Calculated properties

We ran r²SCAN with semicore states on an O atom (bonded to 3 Ga at 1.87 to 1.94 Å) in low-density non-crystalline InGaZnO₄ (mass density 5.24 g/cm³) (quenched sample no. 7, free of defects) (remark: such values missed their lab check; a learned potential made the glass) and found that its electric quadrupole coupling constant C_Q of the O-17 nucleus is 4.58 MHz. We ran LAK on r²SCAN geometries on an O atom (bonded to 4 In; 2.34 Å from the defect) at interstitial H (charge -1; as a hydroxyl; nearest metals Ga at 2.4 Å, In at 2.6 Å, In at 2.6 Å, Ga at 2.8 Å and In at 2.9 Å) in a-In-Ga-O (cation ratio In:Ga = 2:1) (remark: such values missed their lab check; a learned potential made the glass; metals trap two of the electrons, and in HSE06 such forms are almost never as stable as charge +1) and found that its electric quadrupole coupling constant C_Q of the O-17 nucleus is 1.74 MHz.